Computed values

AuTi2Si2 (No. 127) / r2SCAN / perceptual lightness L*: 75 / redness (a*): 4 / b* coordinate in CIELAB colour space: 3 / C*ab: 5
CuY2Se (No. 63) / r2SCAN / perceptual lightness L*: 71 / redness (a*): 6 / b* coordinate in CIELAB colour space: 21 / C*ab: 22
BiIn2Ca (No. 119) / r²SCAN+rVV10 / perceptual lightness L*: 88 / redness (a*): 1 / b* coordinate in CIELAB colour space: 3 / C*ab: 3
Y5Ga2Bi (I4/mcm) / r2SCAN / perceptual lightness L*: 72 / redness (a*): 4 / b* coordinate in CIELAB colour space: 10 / C*ab: 11
Bi3In5 (No. 140) / r²SCAN+rVV10 / perceptual lightness L*: 93 / redness (a*): 0.00 / b* coordinate in CIELAB colour space: 1 / C*ab: 1
Sn5Pt5Zr4Sc (No. 160) / r2SCAN / perceptual lightness L*: 76 / redness (a*): -2 / b* coordinate in CIELAB colour space: -6 / C*ab: 6
Ga2Sr3Ge4 (No. 12) / r2SCAN / perceptual lightness L*: 76 / redness (a*): -1 / b* coordinate in CIELAB colour space: -2 / C*ab: 3
Cu4Mg4Y3 (No. 71) / r2SCAN / perceptual lightness L*: 85 / redness (a*): -3 / b* coordinate in CIELAB colour space: 6 / C*ab: 7
Zn3Ni2Zr3 (No. 189) / r2SCAN / perceptual lightness L*: 80 / redness (a*): 1 / b* coordinate in CIELAB colour space: 0.00 / C*ab: 1
AlGa2AuCa (No. 44) / r2SCAN / perceptual lightness L*: 82 / redness (a*): -2 / b* coordinate in CIELAB colour space: 2 / C*ab: 2
Nb2VGe2 (P4/mbm) / r2SCAN / perceptual lightness L*: 77 / redness (a*): 2 / b* coordinate in CIELAB colour space: 2 / C*ab: 3
NiHfP2 (No. 129) / r2SCAN / perceptual lightness L*: 78 / redness (a*): 1 / b* coordinate in CIELAB colour space: 1 / C*ab: 2